r2SCAN+D3(BJ) predicts that a neutral Fr vacancy (4-fold site) in Fr4IrO4 in C2/m (36-atom cell) (remark: not the ground state; doubtful) has a net spin magnetic moment per cell of 5.003 Bohr magnetons and a maximum local spin moment of 1.345 Bohr magnetons.
BEEF-vdW gives V₄InC₂As in No. 187 a DOS near EF (about ±0.2 eV) of 0.659 states/eV per atom.
HSE06 hybrid DFT gives a neutral N interstitial in Sr4Ca3Au2 in C2/m (27-atom cell, from the pure elements) (remark: doubtful: it includes the strain energy of another functional's geometry) a ΔEf of -1.3 eV.
DFT (PBEsol) gives Sc3Ru2NiSn3 in P-62m an E_f of -0.6 eV atom⁻¹.
r2SCAN meta-GGA predicts that a neutral Hf-site vacancy (site 3 of 3) in hafnium germanide (Hf₁₀Ge₇) in No. 162 (supercell of 34 atoms) has a DOS near EF (about ±0.4 eV) of 0.528 states/eV per atom.
OFR2 predicts that a neutral Mg-on-Ir antisite defect in magnesium iridium oxide (MgIrO₄) in No. 14 (24-site supercell, all Δμ = 0 relative to the elemental phases) (remark: doubtful: it includes the strain energy of another functional's geometry) has a ΔEf of 0.2 eV.
PET-OMat-S (machine-learned potential) gives a (100)-oriented surface of Y-Pd-Sn compound YPd₂Sn₂ in No. 129 (d_slab = 6.6 Å) an E_surf of 0.9 J m-2.
HSE06+D3(BJ) predicts that Hg₃In₂GaTe₃I₃ in No. 157 has an E_f of -0.5 eV atom⁻¹.
PET-OMat-S (machine-learned potential) predicts that cadmium tin selenide (Cd₃SnSe₄) in No. 121 has an E_f of -0.5 eV atom⁻¹.
DFT (PBEsol) gives the (110) surface of PtAg3Zn4 in P4/mmm (10.2 Å film) an E_surf of 1.3 J m-2.
r2SCAN+SOC predicts that a neutral Ag-on-Sn antisite defect in Ag-In-Sn compound Ag₅In₂Sn in No. 47 (supercell of 32 atoms) (remark: doubtful: the k-mesh, or the interpolation on it, may be too coarse) has a DOS near EF (about ±0.4 eV) of 0.301 states/eV per atom.
MACE-MPA-0 (machine-learned potential) gives a Pt atom occupying a Cu lattice site in Sr-Ag-Cu compound SrAgCu in No. 119 (substitution level 1/10) an energy of substitution of -1.2 eV.
HISS gives a (001) surface slab of Ba₂CuP₂O₈ (≈13 Å thick, O → Se substitution at the outermost O sites) a maximum local spin moment of 0.790 Bohr magnetons.
r2SCAN meta-GGA gives a (112̄0)-oriented surface of In₂Al₂AsSb₃ in No. 156 (d_slab = 4.4 Å) an electron affinity χ of 3.7 eV.
N12 gives a Ta atom occupying a Gd lattice site (site 1 of 3) in monoclinic Gd₂O₃ in No. 12 (substitution level 1/12) (remark: doubtful: it includes the strain energy of another functional's geometry) an energy of substitution of 3.5 eV.
HISS gives a (110) surface slab of Ir-Zn-Al compound Ir₂ZnAl (film thickness ~13 Å) a calculated electronic band gap of 0.0 eV.